DFT results

PbS, nanosheet by LDA => calculated smallest direct gap 1.467 eV